Calculated properties

bare Ru(0001) surface, reaction [C6H5N]H* + NiCp2 → [C6H5N]Ni(C5H5)* + CpH (NiCp2 = bis(cyclopentadienyl)nickel) at a full inhibitor layer of aniline (bound by aniline → C6H6N* + ½ H2; 1.9 per nm²), less one molecule per cell,, 1.57 nm² periodic slab model by rev-vdW-DF2//r²SCAN+rVV10 (remark: not checked against measurements; a higher saddle may lie on the way; a spectator ligand has slipped on or left its metal; its electronic state is in doubt) => E_TS relative to the separated reactants -0.86 eV, transition-state energy relative to the adsorbed state 2.35 eV
aminated monoclinic HfO2(001), with 3.8 bridging NH2 and 3.8 bridging OH per nm², reaction O-H* + MoCl5 → O-MoCl4* + HCl, 1.06 nm² cell, gas at 10 Pa by transition-state theory on HSE06-D3(BJ)//r²SCAN+rVV10 (remark: r2SCAN+rVV10 missed its lab check on sticking probabilities; the adsorbed molecule has a nearly broken bond; the slab has a lower form; with estimated vibrations) => Arrhenius activation energy of the surface reaction starting from the adsorbed state at 250 °C 0.65 eV, log10 of the surface reaction rate constant relative to the adsorbed state, k in s⁻¹, T = 250 °C 7.4
bare W(110), reaction Ru(tmm)(CO)3 → C7H5O3Ru* + H* (by C-H scission; Ru(tmm)(CO)3 = tricarbonyl(trimethylenemethane)ruthenium) at a full inhibitor layer of aniline (bound by aniline → C6H6N* + ½ H2; 2.7 per nm²), less one molecule per cell,, 1.48 nm² cell, gas at 10 Pa by transition-state theory on optB88-vdW//r²SCAN+rVV10 (remark: not checked against measurements; assumes that the H is carried off; with estimated vibrations) => log10 of the net rate per site in s⁻¹ at 150 °C, ignoring competing reactions 4.2, log10 of the net rate per site in s⁻¹ at 250 °C, ignoring competing reactions 4.2, log10 of the net rate per site in s⁻¹ at 350 °C, ignoring competing reactions 4.1
TiN(111) with a full layer of O in the places of the next N, and H on one O in three, carrying the product of O-H* + MoOCl4 → O-MoOCl3* + HCl, reaction MoOCl3* + H2 → MoHOCl2* + HCl, 0.93 nm² periodic slab model by r²SCAN+rVV10 (remark: the precursor's own reaction is doubtful; the reference surface relaxed to a lower form) => Bader charge on the reacting Mo atom in the transition state 2.17 e, Bader charge on the reacting Cl atom in the transition state -0.48 e
a-SiO2 slab with 4.1 surface OH per nm², reaction [C8H18O3P]* + Mo(CO)6 → [C8H18O3P]Mo(CO)5* + CO at a full inhibitor layer of octylphosphonic acid (bound by OctPO3H2 + OH* → PC8H18O3* + H2O; 4.1 per nm²), 1.45 nm² periodic slab model by ωB97M-V//r²SCAN+rVV10 (remark: not checked against measurements; a higher saddle may lie on the way; one patch of a glass that a learned potential made; the slab has a lower form) => E_TS relative to the separated reactants 2.54 eV, transition-state energy relative to the adsorbed state 3.10 eV
bare Mo(110), reaction [C4H9S]* + AlCl3 → Cl* + [C4H9S]AlCl2* at a full inhibitor layer of butanethiol (bound by BuSH → C4H9S* + ½ H2; 5.9 per nm²), less one molecule per cell,, 1.54 nm² cell, gas at 10 Pa by transition-state theory on r²SCAN+rVV10 (remark: not checked against measurements; from a constrained structure, not a true saddle; the rate leaves out the wait in a deeper state, so may be far too fast; the top may be a constrained point on the way into the layer; with estimated vibrations) => log10 of the prefactor of the reaction from the adsorbed state in s⁻¹ at 250 °C 12.9, log10 of the surface reaction rate constant relative to the adsorbed state, k in s⁻¹, T = 250 °C 8.3
(0001)-oriented hexagonal La2O3 with a hydroxyl-terminated surface carrying 10.0 OH sites per nm², HfCl4 adsorbed on a full inhibitor layer of aniline (bound by aniline + OH* → C6H6N* + H2O; 3.3 per nm²), less one molecule per cell,, 1.20 nm² periodic slab model by r²SCAN+rVV10 (remark: not checked against measurements; the slab has a lower form; the surface has many forms, and lower ones may exist) => ΔE_ads for the molecularly adsorbed state (negative = stable) -1.74 eV
bare Cu(111) surface, bis(ethylcyclopentadienyl)ruthenium adsorbed on a full inhibitor layer of (dimethylamino)dimethyl(octyl)silane (bound by SiMe2(nOct)(NMe2) → SiC12H28N* + ½ H2; 1.3 per nm²), 1.48 nm² periodic slab model by optB88-vdW//r²SCAN+rVV10 (remark: not checked against measurements) => ΔE_ads for the molecularly adsorbed state (negative = stable) -0.97 eV